DFT results

We ran r2SCAN on VMnCrAlO6 [R3] (remark: doubtful: it includes the strain energy of another functional's geometry) and found that its energy of mixing ΔE_mix (reference states: VCr₂AlO₆ and VMn₂AlO₆, both in space group R3) is 5.969 meV/atom.